Simulation summary

Within HSE06 on r2SCAN geometries, an O atom (bonded to 2 In and 1 Ga at 1.87 to 2.25 Å) in In-Ga-Zn oxide (amorphous, 2:1:1 metal atomic ratio) (no defects, quench #4) (remark: such values missed their lab check; a learned potential made the glass) is found to have a nuclear quadrupole coupling constant C_Q of ¹⁷O of 4.78 MHz. Within rev-vdW-DF2//r2SCAN+rVV10, the reaction Ru(EtCp)2 → C14H17Ru* + H* (by C-H scission; Ru(EtCp)2 = bis(ethylcyclopentadienyl)ruthenium) at a full inhibitor layer of 1,3-dimethylimidazol-2-ylidene (bound by IMe → C5H7N2* + ½ H2; 3.8 per nm²), less one molecule per cell, on bare Ru(0001) (1.57 nm² cell) (remark: not checked against measurements) is found to have a ΔETS (vs. separated reactants) of 0.41 eV, an activation barrier from the adsorbed state of 1.26 eV, a TS energy on the inhibited surface relative to that on the uninhibited surface, each at its best site of 2.24 eV and an energy change of reaction from isolated reactants to adsorbed products of -0.17 eV. gaseous Ru(CO)3(PMe3)⁺ (cation of: tricarbonyl(trimethylphosphine)ruthenium) was studied in ωB97M-V//ωB97X-D3(BJ), where its ground-state multiplicity equals 2. Within a collision-limit estimate on ωB97M(2)//PBE0-D3(BJ), the gas-phase reaction Al(SiMe3)3 → Al(SiMe3)2 + SiMe3 (remark: not checked against measurements) is found to have a log10(k∞,max/s⁻¹) at 200 °C of -11.7, a log10(k∞,max/s⁻¹) at 300 °C of -6.3 and a log10(k∞,max/s⁻¹) at 400 °C of -2.5. the uncharged aqueous species [PtCl(OH)₃(H₂O)₂] (singlet with an octahedral ligand arrangement) was studied in ωB97M-V/SMD//B3LYP-D4 with no outer waters, where its IAO charge on Pt equals 1.64 e, its Cl ligand charge (IAO) equals -0.58 e, its mean IAO charge of the hydroxo ligands equals -0.49 e, its average H2O ligand charge (IAO) equals 0.20 e and its charge of the most positive hydrogen atom in the intrinsic atomic orbital basis equals 0.450 e. An O atom (neighbours Zn at 1.92 Å (which has 4 O), Zn at 2.11 Å (5 O), In at 2.12 Å (6 O), In at 2.16 Å (6 O)) in amorphous InGaZnO4 of low density (5.24 g/cm³) (defect-free, quenched sample 2) was studied in r²SCAN (remark: not checked against measurements; a learned potential made the glass), where its initial-state O 1s core-level binding energy shift relative to the O average in the defect-free film equals -0.30 eV. The reaction RuO4 → RuO3* + O* on clean (110) facet of W (surface cell area 1.13 nm², p = 10 Pa) was studied in transition-state theory on optB88-vdW//r2SCAN+rVV10 (remark: r2SCAN+rVV10 missed its lab check on sticking probabilities; a higher saddle may lie on the way; a lower, reacted state exists; an upper limit; no saddle was found), where its log10 of the probability of reaction per gas-surface collision at 250 °C equals 0.0. Within r2SCAN-D4//ωB97X-D3(BJ), Mo–I bond cleavage on electron attachment to gas-phase MoI giving I⁻ and neutral Mo (remark: not checked against measurements) is found to have a thermochemical onset at 0 K of -0.46 eV. Within LAK + Boltzmann transport with a constant mean free path, LiPt₇ in Fm-3m (r2SCAN-relaxed structure) (remark: the same calculation in r2SCAN missed its lab check; the mean Hall coefficient's sign depends on the scattering that is assumed) is found to have an ordinary RH at 295 K (low-field limit, negative if electron-like) of 0.214 ×10⁻¹⁰ m³/C. Within ωB97X-D3(BJ), the gas-phase formation of NbF₄I and HF from NbF₅ and HI by protonolysis is found to have a ΔS of reaction at 1 bar and 298 K of 6.0 J/(mol K) and a vibrational zero-point term in ΔrH of 6.1 kJ/mol. the gas-phase ion-pair formation e⁻ + SnMeEt → SnEt⁺ + CH3⁻ + e⁻ was studied in PBE0-D3(BJ)//ωB97X-D3(BJ) (remark: not checked against measurements), where its thermochemical onset at 0 K equals 9.09 eV. Within a collision-limit estimate on r2SCAN-D4//PBE0-D3(BJ), the gas-phase reaction [SbF3]2 → 2 SbF3 (remark: not checked against measurements; the dimer is a loose pair) is found to have a log10(k∞,max/s⁻¹) at 200 °C of 12.4. Mo(CO)₆ adsorbate on a clean InP(110) substrate (non-dissociative adsorption, θ = 0.68 nm⁻²) was studied in ωB97M-V//r2SCAN+rVV10 (remark: the same calculation in r2SCAN+rVV10 missed its lab check), where its electronic adsorption energy ΔE_ads, exothermic negative equals -0.72 eV. gaseous tBu-dad (name: 1,4-di-tert-butyl-1,4-diazabutadiene) was studied in B2GP-PLYP-D3(BJ)//ωB97X-D3(BJ), where its vertical ionization energy equals 9.16 eV and its EA_adiab equals 0.10 eV. interstitial H near the a-Al₂O₃/a-InGaZnO₄ interface (amorphous InGaZnO₄ layer, 0.8 Å away from interface 1, bonded to 1 oxygen when the charge is +1, and to 1 gallium and 1 zinc when it is -1) was studied in TASK (remark: one site in one model; shallow levels aren't counted), where its stable charge q between the valence and conduction band edges of a-InGaZnO₄ equals 1 e. Within LDA on r2SCAN+rVV10 geometries, a nitrogen vacancy located in the (21-30) 180° domain wall of wurtzite-structure AlN (IDB*-type domain wall, kink period 2½ cells, stepping by propagation of existing kinks, biaxially strained -2% normal to the polar direction, charge +1, one defect for every 81 Å² of wall) (remark: not checked against measurements; uncorrected for its images' field, which can attract the wall) is found to have a domain-wall step barrier through the defect, easier direction of 0.696 eV, a barrier to the wall stepping through the defect in the less favorable direction of 0.701 eV, a highest overall energy barrier for domain-wall motion past the defect in the easier direction of 1.489 eV and a largest overall uphill energy for the domain wall to get past the defect, harder of the two directions of 1.509 eV.